First-principles data

clean (110) surface of tungsten, tetrakis(ethylmethylamido)hafnium adsorbed on a full inhibitor layer of pyridine (bound by pyridine → C5H4N* + ½ H2; 4.7 per nm²), less one molecule per cell,, simulation cell cross-section 1.48 nm² / r2SCAN+rVV10 (remark: not checked against measurements) / energy of molecular adsorption, with negative values meaning bound: -1.14 eV
amorphous Si3N4 with 4.3 NH2 and 4.3 NH per nm², bis(ethylcyclopentadienyl)ruthenium adsorbed on a full inhibitor layer of HCOOH (bound by HCOOH + NH2* → CHO2* + NH3; 4.3 per nm²), 1.16 nm² cell / r2SCAN+rVV10 (remark: not checked against measurements; one patch of a glass that a learned potential made; the slab has a lower form) / energy of molecular adsorption, with negative values meaning bound: -1.10 eV
(0001) surface of wurtzite CoO bearing 5.7 bridging OH groups per square nanometre, representing cobalt native oxide, MoCl5 adsorbed on a full inhibitor layer of acetic acid (bound by AcOH + OH* → C2H3O2* + H2O; 5.7 per nm²), simulation cell cross-section 1.40 nm² / optB88-vdW//r2SCAN+rVV10 (remark: not checked against measurements; its electronic state is in doubt; the adsorbed precursor is ionized, so this holds only at about one per cell; this method nearly closes the oxide's gap) / energy of molecular adsorption, with negative values meaning bound: -1.11 eV
methylated amorphous SiO₂ as a model for SiOCH, with 2.8 Si–CH₃ nm⁻² and 1.4 OH nm⁻², (benzene)(1,3-cyclohexadiene)ruthenium adsorbed on a full inhibitor layer of (dimethylamino)trimethylsilane (bound by SiMe3(NMe2) + H* → SiC3H9* + C2H7N; 0.7 per nm²), simulation cell cross-section 1.45 nm² / optB88-vdW//r2SCAN+rVV10 (remark: not checked against measurements; one patch of a glass that a learned potential made; the slab may have a lower form) / energy of molecular adsorption, with negative values meaning bound: -0.83 eV
clean TiN (100) facet, tricarbonyl(trimethylenemethane)ruthenium adsorbed on a full inhibitor layer of 3-hexyne (bound by hexyne → C6H9* + ½ H2; 2.8 per nm²), less one molecule per cell,, simulation cell cross-section 1.78 nm² / optB88-vdW//r2SCAN+rVV10 (remark: not checked against measurements; its electronic state is in doubt) / energy of molecular adsorption, with negative values meaning bound: -0.98 eV
a-HfO₂ slab with 6.7 surface OH per nm², tetrakis(dimethylamido)hafnium adsorbed on a full inhibitor layer of bis(dimethylamino)dimethylsilane (bound by SiMe2(NMe2)2 + H* → SiC4H12N* + C2H7N; 1.7 per nm²), simulation cell cross-section 1.19 nm² / r2SCAN+rVV10 (remark: not checked against measurements; one patch of a glass that a learned potential made) / energy of molecular adsorption, with negative values meaning bound: -0.91 eV
clean (0001) surface of ruthenium, tetrakis(ethylmethylamido)hafnium adsorbed on a full inhibitor layer of ethanol (bound by EtOH → C2H5O* + ½ H2; 5.7 per nm²), simulation cell cross-section 1.57 nm² / r2SCAN+rVV10 (remark: not checked against measurements) / energy of molecular adsorption, with negative values meaning bound: -0.71 eV
clean (110) surface of molybdenum, bis(diethylamino)silane adsorbed on a full inhibitor layer of (dimethylamino)trimethylsilane (bound by SiMe3(NMe2) → SiC5H14N* + ½ H2; 2.0 per nm²), simulation cell cross-section 1.54 nm² / rev-vdW-DF2//r2SCAN+rVV10 (remark: not checked against measurements) / energy of molecular adsorption, with negative values meaning bound: -0.52 eV
amorphous Ta2O5 with 4.7 OH per nm², tetrakis(dimethylamido)hafnium adsorbed on a full inhibitor layer of (dimethylamino)trimethylsilane (bound by SiMe3(NMe2) + H* → SiC3H9* + C2H7N; 3.9 per nm²), less one molecule per cell,, 1.27 nm² cell / r2SCAN+rVV10 (remark: not checked against measurements; one patch of a glass that a learned potential made; the slab has a lower form) / energy of molecular adsorption, with negative values meaning bound: -0.60 eV
clean NiAl (110) facet, HfCl4 adsorbed on a full inhibitor layer of aniline (bound by aniline → C6H6N* + ½ H2; 4.3 per nm²), less one molecule per cell,, simulation cell cross-section 0.92 nm² / rev-vdW-DF2//r2SCAN+rVV10 (remark: not checked against measurements) / energy of molecular adsorption, with negative values meaning bound: -0.53 eV
a-Al₂O₃ slab with 7.2 surface OH per nm², tetrakis(dimethylamido)hafnium adsorbed on a full inhibitor layer of aniline (bound by aniline + OH* → C6H6N* + H2O; 4.5 per nm²), simulation cell cross-section 1.11 nm² / ωB97M-V//r2SCAN+rVV10 (remark: not checked against measurements; one patch of a glass that a learned potential made; the slab has a lower form) / energy of molecular adsorption, with negative values meaning bound: -0.82 eV
clean (111) surface of copper, NH3 adsorbed on a full inhibitor layer of acetylacetone (enol) (bound by Hacac → C5H7O2* + ½ H2; 2.7 per nm²), simulation cell cross-section 1.48 nm² / r2SCAN+rVV10 (remark: this method missed its lab check on layers' densities and losses; includes a rearrangement of the surface) / energy of molecular adsorption, with negative values meaning bound: -0.69 eV